Pt4HfS4Se6 (Cm, No. 8), sheet, 1-layer; optB88-vdW; E_vac − E_CBM 4.70 eV
ordered Hf0.5Zr0.5SSe, Te_{S} (next to 2 Hf and 1 Zr) in a sheet, 1 out of 12; HISS+SOC (remark: doubtful); E_vac − E_CBM 4.85 eV
IrKSe2(11-20) (R-3m, No. 166), thickness t = 9.7 Å; r²SCAN+SOC; E_vac − E_CBM 3.17 eV
YbCsS2(11-20) (R-3m, No. 166), thickness t = 4.0 Å; HSE12s (remark: 4f levels left out); E_vac − E_CBM 1.80 eV
NbCs2SeCl5(100) (I4mm, No. 107), thickness t = 3.6 Å; GAM; E_vac − E_CBM 4.26 eV
ordered In0.25Ga0.75Se0.75S0.25, sheet; HISS (remark: doubtful); E_vac − E_CBM 3.61 eV
Ge5Si4C(11-20) (R3m, No. 160), thickness t = 3.8 Å; LDA; E_vac − E_CBM 4.56 eV
ordered Sn0.25Si0.25Ge0.5(010) (Pmc2_1, No. 26), 7.1 Å film with H-terminated surfaces; HSE; E_vac − E_CBM 3.47 eV
beryllium monoxide(110) (F-43m, No. 216), thickness t = 13.4 Å; r²SCAN; E_vac − E_CBM 0.99 eV; vs experiment: BeO (P63mc): electron affinity 1.5 eV
PdLiRbF6(11-20) (P312, No. 149), thickness t = 10.5 Å; r²SCAN; E_vac − E_CBM 7.40 eV
VSe2 (Cmce), sheet, 4 layers; HSE06+D3(BJ) (remark: doubtful); E_vac − E_CBM 5.41 eV
FeLiCl4(100) (I-4, No. 82), thickness t = 11.1 Å; HSE; E_vac − E_CBM 5.71 eV